Calculated properties

formula & space group & case & functional & lowest optical-branch frequency at the BZ center (negative for an imaginary mode) [cm⁻¹] \\
\hline
HfZrGeTiO8 & I-4 & - & SevenNet-0+D3(BJ) (machine-learned potential) & 122.6 \\
HfCSi4N8 & Pm & - & PET-OMAD-S (machine-learned potential) & -339.1 \\
Ru2PS2Br & P2_1 & - & DFT-LDA & 148.9 \\
Mo4SSe4Te3 & P3m1 & (0001) biaxial strain, ε = +2% & r2SCAN+rVV10 & 15.93 \\